Calculated properties

## La$_4$Ir$_3$ (C2/m)
r2SCAN meta-GGA results
C44: 20.4 GPa
C55: 14.0 GPa
C66: 23.3 GPa
C15: -7.1 GPa
C25: -2.1 GPa
C35: -1.1 GPa

## BaAgPb2F8 (P-1)
r2SCAN shifted to the HSE06 gap results
refractive index n (λ → ∞): 1.73
electronic contribution to the dielectric constant: 2.98
optical constant n at 589 nm: 1.79
long-wavelength refractive-index anisotropy: 0.102
Δn(589 nm): 0.155
direct absorption onset at α = 1 μm⁻¹: 2.51 eV

## CaFe$_4$(PO$_4$)$_4$ (P1)
r2SCAN+U results
minimum phosphorus–oxygen bond distance d$_{min}$: 1.51 Å
minimum iron–oxygen bond distance d$_{min}$: 1.85 Å
minimum calcium–oxygen bond distance d$_{min}$: 2.30 Å

## GdYO$_3$ (Pnma)
r2SCAN meta-GGA results
average Bader charge of Gd: 2.11 e
average Bader charge of Y: 2.20 e
average Bader charge of O: -1.44 e

## TaRh$_5$Al$_4$ (P4/mmm)
r2SCAN meta-GGA results
abs. cross section per particle volume (small sphere in water, 400–700 nm): 17 μm²/μm³
abs. cross section per particle volume (small sphere in water, 700–1350 nm): 4.9 μm²/μm³

## SrAu6InSb2 (Cmcm)
r2SCAN meta-GGA results
⟨V$_{Bader}$⟩(Sr): 19.6 Å³
⟨V$_{Bader}$⟩(Au): 23.4 Å³
⟨V$_{Bader}$⟩(In): 17.6 Å³
⟨V$_{Bader}$⟩(Sb): 29.1 Å³

## MoNiSi (Pnma)
r2SCAN meta-GGA results
average Bader charge of Mo: 0.62 e
average Bader charge of Ni: -0.54 e
average Bader charge of Si: -0.08 e

## Cs$_2$RbTiBr$_6$ (Pmmn)
r2SCAN+U+rVV10 results
number of 5p electrons per cesium atom in filled states: 6.0
VBM-referenced center of mass of the occupied Cs 5p partial DOS: -7.85 eV
number of 4p electrons per rubidium atom in filled states: 6.0
VBM-referenced center of mass of the occupied Rb 4p partial DOS: -10.29 eV
number of 3d electrons per titanium atom in filled states: 2.4
VBM-referenced center of mass of the occupied Ti 3d partial DOS: -2.19 eV

## Cs$_2$Bi$_2$PuS$_6$ (C2/m)
HSE06 hybrid DFT results
computed VBM–CBM gap: 1.55 eV

## Ti$_2$RhPd (I4/mmm)
r2SCAN meta-GGA results
minimum titanium–palladium bond distance d$_{min}$: 2.73 Å
minimum titanium–rhodium bond distance d$_{min}$: 2.73 Å

## NaBi$_2$Cl$_7$ (P$\bar{1}$)
r2SCAN+rVV10 results
effective electron mass at 10° to the [10$\bar{1}$] direction: 0.74 m_e
m$_e$* at 11° from the (010) plane normal: 1.3 m_e
effective electron mass at 20° to the [101] direction: 2.2 m_e

## Zr$_4$In$_2$CO (P$\bar{3}$m1)
r2SCAN meta-GGA results
number of 4d electrons per zirconium atom in filled states: 2.9
band center ε_4d − E$_F$ of occupied Zr states: -2.48 eV
number of 5s electrons per indium atom in filled states: 1.2
band center ε_5s − E$_F$ of occupied In states: -5.55 eV
number of 5p electrons per indium atom in filled states: 2.2
band center ε_5p − E$_F$ of occupied In states: -2.62 eV

## Y$_3$CuSiSe$_7$ (P6$_3$)
r2SCAN meta-GGA results
⟨V$_{Bader}$⟩(Y): 15.5 Å³
⟨V$_{Bader}$⟩(Cu): 14.2 Å³
⟨V$_{Bader}$⟩(Si): 7.8 Å³
⟨V$_{Bader}$⟩(Se): 29.9 Å³

## C$_4$H$_7$Cl$_3$O (P2$_1$/c)
r2SCAN+rVV10 results
number of 3p electrons per chlorine atom in filled states: 5.1
VBM-referenced center of mass of the occupied Cl 3p partial DOS: -3.12 eV

## IrSb$_2$ (P2$_1$/c)
r2SCAN meta-GGA results
Pugh ratio (K/G): 1.56
longitudinal elastic wave velocity (v$_l$): 4.71 km/s
transverse elastic wave velocity v$_t$: 2.77 km/s
Debye sound velocity v$_D$: 3.07 km/s
Debye temperature θ$_D$: 324 K
κ$_L$,min: 0.72 W/mK

## Zr$_5$Sb$_3$O (P6$_3$/mcm)
r2SCAN meta-GGA results
absolute value of eQV_zz/h at the oxygen nucleus: 0.133 MHz
frequency of the uppermost O NQR line: 0.040 MHz

## Ag$_3$GaAl$_4$ (Pmn2$_1$)
r2SCAN meta-GGA results
electric field gradient (EFG) V$_{zz}$ at gallium nuclei: -3.93 ×10²¹ V/m²
Ga quadrupolar asymmetry parameter η$_Q$: 0.46
absolute value of eQV_zz/h at the gallium nucleus: 16.3 MHz
frequency of the uppermost Ga NQR line: 8.42 MHz

## Li$_3$AmAs$_2$ (P$\bar{3}$m1)
r2SCAN meta-GGA results
Am 6d projected DOS at the Fermi level (states/eV per Am atom): 0.20
Am 5f projected DOS at the Fermi level (states/eV per Am atom): 1.80
As 4s projected DOS at the Fermi level (states/eV per As atom): 0.008
As 4p projected DOS at the Fermi level (states/eV per As atom): 0.49

## Rh$_2$TiIn (P4/mmm)
r2SCAN meta-GGA results
ρλ along the worst axis: 24.7 ×10⁻¹⁶ Ω m²

## Ca$_6$CuSb$_2$ (P$\bar{6}$2m)
r2SCAN+rVV10 results
Ca 3d projected DOS at the Fermi level (states/eV per Ca atom): 0.10
Cu 3d projected DOS at the Fermi level (states/eV per Cu atom): 0.010
Sb 5s projected DOS at the Fermi level (states/eV per Sb atom): 0.003
Sb 5p projected DOS at the Fermi level (states/eV per Sb atom): 0.036

## Zr$_2$TiSn (P4/mmm)
r2SCAN meta-GGA results
computed E$_g$^SOC: 0.00 eV

## Fe$_3$TiO$_6$ (P1)
r2SCAN+U shifted to the HSE06 gap results
computed onset energy in excess of the band gap E$_g$: 0.11 eV
direct absorption onset at α = 10 μm⁻¹: 1.58 eV
linear absorption coefficient (direct transitions, 589 nm): 2.2 per μm
ideal solar cell efficiency η (thickness L = 0.5 μm, direct absorption): 26.8 %

## K$_2$Th(AsO$_4$)$_2$ (P2$_1$/c)
r2SCAN meta-GGA results
hole effective mass m$_h$* at 16° from [001]: 15 m_e
b-axis hole effective mass: 18 m_e
m$_h$* (16° from a*): 26 m_e

## Sr3EuZr4O12 (Pm)
HSE06 hybrid DFT results
computed smallest direct gap: 1.99 eV

## HfZrMnCo (F$\bar{4}$3m)
r2SCAN with spin–orbit coupling results
MAE/V: 0.91 MJ/m³
magneto-crystalline anisotropy energy E$_{MCA}$: 0.18 meV per magnetic atom

## Hf2Pd2Sn (P4/mbm), 119Sn Mössbauer spectrum
r2SCAN meta-GGA results
chemical isomer shift of tin relative to SnO$_2$ or CaSnO$_3$: 1.57 mm/s
tin quadrupole splitting Δ: -0.62 mm/s
electric field gradient (EFG) V$_{zz}$ at tin nuclei: 7.42 ×10²¹ V/m²
Sn quadrupolar asymmetry parameter η$_Q$: 0.00

## Ra$_2$YbB$_6$O$_{12}$ (R$\bar{3}$)
r2SCAN meta-GGA results
plasma energy ħω_p: 0.75 eV
root-mean-square Fermi velocity: 1.50 ×10⁵ m/s
ρλ: 325 ×10⁻¹⁶ Ω m²
lowest plasma frequency ω$_p$: 0.69 eV
highest plasma frequency ω$_p$ in any direction: 0.86 eV
ρ × λ (best axis): 278 ×10⁻¹⁶ Ω m²

## C$_2$H$_6$ClNO$_4$S$_2$ (P2$_1$/c)
r2SCAN meta-GGA results
r²SCAN bandgap excluding SOC: 4.12 eV

## C$_{10}$H$_8$CuN$_2$O$_6$PV (P$\bar{1}$)
r2SCAN+rVV10 results
largest spin magnetic moment in an atom-centered sphere: 0.68 Bohr magnetons

## MoRh$_6$Ir$_2$ (C2/m)
r2SCAN meta-GGA results
free-carrier plasma energy without interband screening: 5.10 eV
minimum unscreened plasma energy over polarizations: 4.50 eV
lowest plasmon energy: 9.30 eV
Q$_{LSP}$ (−ε′/ε″) at 633 nm: 0.66
solar-weighted absorptance of an optically thick sample: 21 %
visible light transmission (VLT) through a 10 nm film: 8 %

## Ho$_3$CuSiS$_7$ (P6$_3$)
r2SCAN meta-GGA results
remark: 4f levels left out
pressure coefficient of the band gap dE_g/dP: -37.2 meV/GPa
computed slope of E$_g$ versus the natural logarithm of volume: 2.75 eV
computed volume deformation potential of the minimum direct band gap: 2.28 eV
incompressibility K: 74.1 GPa

## ordered AgGa$_{0.5}$Al$_{1.5}$ (P2$_1$/m)
r2SCAN meta-GGA results
⟨V$_{Bader}$⟩(Ag): 23.8 Å³
⟨V$_{Bader}$⟩(Ga): 22.0 Å³
⟨V$_{Bader}$⟩(Al): 12.9 Å³